DFT results

We ran HSE06 hybrid DFT on the Ge_2O≡Ge• dangling bond with added OH, near the GeO2/Ge(001) interface (0.8 Å into the Ge from interface 1) (remark: one site in one model; the site was built around H, so may be tight; a lower structure may be missing; the passivant also bonds to other atoms; its depth differs with its charge; not checked against measurements) and found that its dissociation energy into the defect plus a free OH radical (positive if bound), charge 0 conserved is 3.70 eV, its binding energy (positive if bound) relative to a free OH radical, Fermi level at the VBM of Ge is 3.70 eV, its binding energy (positive if bound) relative to a free OH radical, Fermi level at mid-gap of Ge is 3.62 eV and its energy to remove the bound OH as a free radical, with EF at the CBM of Ge is 3.29 eV.